{"formula": "monoclinic GaH2P3O10·2H2O", "sg": "P2/c, #13", "xc": "r2SCAN+rVV10", "⟨q_Bader⟩(Ga) [e]": 2.14, "⟨q_Bader⟩(H) [e]": 0.65, "⟨q_Bader⟩(P) [e]": 3.90, "⟨q_Bader⟩(O) [e]": -1.48}
{"formula": "monoclinic scandium hafnium titanium nitride Sc2HfTi3N6", "sg": "C2/m, #12", "xc": "r2SCAN meta-GGA", "⟨q_Bader⟩(Sc) [e]": 1.77, "⟨q_Bader⟩(Hf) [e]": 2.16, "⟨q_Bader⟩(Ti) [e]": 1.86, "⟨q_Bader⟩(N) [e]": -1.88}
{"formula": "rhombohedral potassium indium chromium oxide KInCr2O8", "sg": "R-3, #148", "xc": "r2SCAN meta-GGA", "⟨q_Bader⟩(K) [e]": 0.90, "⟨q_Bader⟩(In) [e]": 2.10, "⟨q_Bader⟩(Cr) [e]": 2.20, "⟨q_Bader⟩(O) [e]": -0.92}
{"formula": "rhombohedral SnPo", "sg": "R3m, #160", "xc": "r2SCAN+rVV10", "⟨q_Bader⟩(Sn) [e]": 0.49, "⟨q_Bader⟩(Po) [e]": -0.49}
{"formula": "triclinic rubidium thallium zinc chloride RbTlZn2Cl8", "sg": "P-1, #2", "xc": "r2SCAN+rVV10", "⟨q_Bader⟩(Rb) [e]": 0.88, "⟨q_Bader⟩(Tl) [e]": 1.38, "⟨q_Bader⟩(Zn) [e]": 1.18, "⟨q_Bader⟩(Cl) [e]": -0.58}
{"formula": "tetragonal potassium actinium tin bromide KAcSnBr6", "sg": "P4_2nm, #102", "xc": "r2SCAN+rVV10", "⟨q_Bader⟩(K) [e]": 0.84, "⟨q_Bader⟩(Ac) [e]": 2.18, "⟨q_Bader⟩(Sn) [e]": 1.25, "⟨q_Bader⟩(Br) [e]": -0.71}
{"formula": "Ba3Sr5MnTi7O24", "sg": "Cm", "xc": "r2SCAN+U", "⟨q_Bader⟩(Ba) [e]": 1.56, "⟨q_Bader⟩(Sr) [e]": 1.63, "⟨q_Bader⟩(Mn) [e]": 2.01, "⟨q_Bader⟩(Ti) [e]": 2.37, "⟨q_Bader⟩(O) [e]": -1.31}
{"formula": "tetragonal intermetallic Hf3ZrPt2", "sg": "P4mm, #99", "xc": "r2SCAN meta-GGA", "⟨q_Bader⟩(Pt) [e]": -1.82}